Computed values

We ran PBE+D3(BJ) on Si$_{2}$GeN$_{4}$ in P2$_{1}$/m, monoclinic (remark: doubtful: it includes the strain energy of another functional's geometry) and found that its formation energy referenced to the P63/m phases of Si$_{3}$N$_{4}$ and Ge$_{3}$N$_{4}$ is 8.715 meV per atom.
We ran PET-OMat-S (machine-learned potential) on Si3Ge3N8 in Pm and found that its formation energy referenced to the P63/m phases of Si$_{3}$N$_{4}$ and Ge$_{3}$N$_{4}$ is 14.31 meV per atom.